First-principles data

wurtzite GaN, Rh-on-Ga substitution, charge -1, spin 3/2, about C3v symmetry, nucleus: Ga with 4 N at 1.90 to 1.96 Å, 3.2 Å from the atom with the most spin, mean of 3 alike by PBEsol on HSE06 geometries → ⁶⁹Ga nuclear quadrupole coupling eQV_zz/h -10.5 MHz, N↑ − N↓ in the atom's Voronoi cell 0.010 electrons